Simulation summary

r²SCAN+rVV10 with HSE06 band edges run on monoclinic Mg3TeSe2 in Cc, monoclinic, V(Te) center (remark: further charges may be stable) finished: transition level (+2/0) above E_v = 1.73 eV, transition level (+2/0) below E_c = 1.52 eV, acceptor ionization energy (0/−1) = 3.10 eV, acceptor level (0/−1) below E_c = 0.14 eV